Calculated properties

sodium tellurate(IV) (No. 14), P-on-O substitution (site 3 of 3), substitution level 1/24 | GGA-PBEsol | net spin moment of the cell 1 μB | largest spin moment on one atom 0.314 μB
GdNbO4 (C2/c), Eu substituting for Gd, 1 in 4 | TASK | net spin moment of the cell 27 μB | largest spin moment on one atom 6.750 μB
UNiGa5 (P4/mmm), neutral Ni-on-Ga antisite (12-fold site), 28-atom cell | GGA-PBEsol (remark: not the ground state; doubtful) | net spin moment of the cell 3.874 μB
PbZnS2 (P3m1), Cl substituting for S (site 4 of 4), 1 in 16 | rVV10 (remark: doubtful: the moment doesn't fit the electron count, so bands are partly filled on this k-mesh) | net spin moment of the cell 0.670 μB | largest spin moment on one atom 0.101 μB
KTaO3 (C2/m), neutral O vacancy (site 2 of 3), 30-atom cell | GAM | net spin moment of the cell 0.000 μB | largest spin moment on one atom 0.475 μB
CaGeO3 wollastonite (P-1), Bi substituting for Ge (site 2 of 3), 1 in 6 | OFR2 | net spin moment of the cell 1 μB | largest spin moment on one atom 0.371 μB
Cs₂Sr₂AsBi (No. 99), Ge-on-Bi substitution, substitution level 1/4 | GGA-PBEsol | net spin moment of the cell 1 μB | largest spin moment on one atom 0.440 μB
Ni2PbPtO6 (R3), Nb substituting for Pb, 1 in 4 | HISS | net spin moment of the cell 0.024 μB | largest spin moment on one atom 1.735 μB
SiSe2 (P21/c), Bi substituting for Se (site 2 of 4), 1 in 16 | r2SCAN+D4 | net spin moment of the cell 1 μB | largest spin moment on one atom 0.323 μB
VIn₂AlO₆ (No. 146), neutral vanadium antisite on the In site (site 2 of 2), supercell size: 40 atoms | PBEsol+U | net spin moment of the cell 10 μB | largest spin moment on one atom 1.893 μB
rhombohedral lanthanum gallium oxide (No. 167), Ti-on-Ga substitution, 12.5% Ti-doped | GGA-PBEsol | net spin moment of the cell 1 μB | largest spin moment on one atom 0.579 μB
vanadium(III) oxyfluoride (No. 92), neutral vanadium monovacancy, supercell size: 24 atoms | r²SCAN | net spin moment of the cell 11 μB | largest spin moment on one atom 1.589 μB
FeZnO₃ (No. 148), Cu-on-Zn substitution, substitution level 1/8 | r²SCAN (remark: doubtful) | net spin moment of the cell 31 μB
CaTiF₅ (No. 15), Pb-on-Ti substitution, 16.7% Pb-doped | r²SCAN | net spin moment of the cell 4 μB | largest spin moment on one atom 0.700 μB
NiAs-type magnesium telluride, Fe-on-Mg substitution, substitution level 1/36 | r2SCAN+rVV10 | net spin moment of the cell 4 μB | largest spin moment on one atom 3.517 μB
Li₃AlGa₂O₆ (No. 12), neutral Li monovacancy (site 2 of 2), supercell size: 36 atoms | GGA-PBEsol | net spin moment of the cell 0.995 μB | largest spin moment on one atom 0.090 μB